Simulation summary

## Ti at the (20-21)[1-210] symmetric tilt grain boundary in hcp Ru, substituting for Ru 2.2 Å from the boundary plane, one solute atom per 0.72 nm²
r2SCAN results
remark: this method missed its lab check
energy of the segregated solute minus that of the solute on a substitutional site in bulk Ru: -0.12 eV

## Ti at the coincidence interface of Ru(0001) with Ti-terminated TiN(111), one solute atom per 1.01 nm², matched at 16:13 surface cells, rotated by 13.9°, TiN strained by 0.3% and 0.3%
RPBE results
remark: not checked against measurements; an idealized interface, with no sites tried inside the TiN
lowest segregation energy, referenced to a substitutional site in bulk Ru (negative values favour segregation): -0.18 eV

## Zr at the coincidence interface of Ru(0001) with β-Si$_{3}$N$_{4}$(0001), 1 solute per 1.58 nm², 25:3 surface unit cell match, twist angle 30°, Si$_{3}$N$_{4}$ strain 2.6% and 2.6%
PBEsol results
remark: not checked against measurements; an idealized interface, with no sites tried inside the Si3N4
lowest segregation energy, referenced to a substitutional site in bulk Ru (negative values favour segregation): -2.40 eV

## S at the coincidence interface of Ru(0001) with Al-terminated α-Al2O3(0001), Ru replaced by a solute atom 1.0 Å from the interface, coverage one solute per 0.76 nm², 3 and 1 surface cells matched, relative rotation 30°, Al$_{2}$O$_{3}$ strained -1.6% and -1.6%
r2SCAN results
remark: not checked against measurements; an idealized interface, with no sites tried inside the Al2O3; the cell's two interfaces act on each other across the thin layer; a lower structure may exist
energy of the segregated solute minus that of the solute on a substitutional site in bulk Ru: -1.72 eV

## W at the coincidence interface of Ru(0001) with bcc Ta(110), substituting on the most open Ru site, one solute atom per 0.76 nm², matched at 6:5 surface cells, rotated by 19.5°, Ta strained by 0.2% and -1.8%
r2SCAN results
remark: not checked against measurements; an idealized interface, with no sites tried inside the Ta
energy of the segregated solute minus that of the solute on a substitutional site in bulk Ru: 0.33 eV

## W-segregated Ru(0001)/TaN(0001) coincidence interface, with TaN in the WC prototype and N-terminated, on the highest-compression Ru site, 1 solute per 1.01 nm², 16:13 surface-cell ratio, 13.9° in-plane rotation, TaN under 2.2% and 2.2% strain
r2SCAN results
remark: not checked against measurements; an idealized interface, with no sites tried inside the TaN
energy of the segregated solute minus that of the solute on a substitutional site in bulk Ru: -0.60 eV

## interfacial Ti at coincident Ru(0001)/3C-SiC(111) (Si-terminated), most open Ru site, solute density 1/0.76 nm⁻², coincidence cell 4:3, twist 30°, ε(SiC) = 1.4%, 1.4%
r2SCAN results
remark: not checked against measurements; an idealized interface, with no sites tried inside the SiC
energy of the segregated solute minus that of the solute on a substitutional site in bulk Ru: -0.95 eV

## W at the Ru(0001)/O-terminated α-quartz SiO$_{2}$(0001) coincidence interface, 1 solute per 0.82 nm², 13:4 surface unit cell match, twist angle 13.9°, SiO$_{2}$ strain -0.9% and -0.9%
PBEsol results
remark: not checked against measurements; an idealized interface, with no sites tried inside the SiO2
lowest segregation energy, referenced to a substitutional site in bulk Ru (negative values favour segregation): -1.26 eV

## W at the Ru(0001)/N-terminated wurtzite AlN(000$\bar{1}$) coincidence interface, most open Ru site, solute density 1/0.76 nm⁻², coincidence cell 4:3, twist 30°, ε(AlN) = 0.5%, 0.5%
r2SCAN results
remark: not checked against measurements; an idealized interface, with no sites tried inside the AlN
energy of the segregated solute minus that of the solute on a substitutional site in bulk Ru: -0.46 eV